Computed values

At the strained cells' levels (r2SCAN, without spin-orbit coupling) level, MgCd2Te3 [Cc] shows a DP constant for holes of 1.6 eV. According to r2SCAN+rVV10, the (101) facet of S4 Si1 Sr2 [#4] has a surface energy of 0.55 J/m².